Simulation summary

Compound; Symmetry; System; Theory; Remark; Result
C49 TiSi2; -; -; GGA-PBEsol; -; electronic density of states near the Fermi level (within about 0.2 eV) 0.263 states/eV per atom
LaNi4Ge; Cmmm; -; HSE06; -; atomic volume 14.5 A^3/atom
TaCo3Al2; P4/mmm; -; r²SCAN; -; "a 2.786 angstrom; unit-cell parameter c 9.366 angstrom; density 9.407 g/cm³; average nearest-neighbor distance 2.478 angstrom; average distance d_avg from Ta to the 12 nearest atoms 2.705 angstrom"
Cs2PdSe2; Immm; -; r²SCAN; -; hole effective mass (harmonic mean over directions) 1.217 m_e
Cd4SSe2Te; Cm; -; GGA-PBEsol; -; "hole effective mass (harmonic mean over directions) 0.145 m_e; arithmetic mean of the Voigt and Reuss shear moduli 15.47 GPa; Hill-averaged Young's modulus 42.13 GPa; maximum phonon frequency at Γ (simulation cell) 264.7 cm⁻¹; Voigt-Reuss-Hill Poisson ratio ν_VRH 0.362; vL (polycrystal) 3.582 km/s"
AgNb3O8; C2/c; -; rVV10; -; calculated band-gap energy 1.63 eV
AgCu; P63/mmc; on the lattice of SnCu; HSE06; -; "electronic density of states near the Fermi level (within about 0.2 eV) 0.237 states/eV per atom; mean carrier speed at the Fermi energy 10.41 10⁵ m/s"
ordered In0.5Ga0.5N; P2/m; -; r2SCAN+D3(BJ)-ATM; doubtful; "orientationally averaged electronic relative permittivity εr,∞ 8.384; directionally averaged long-wavelength refractive index 2.896"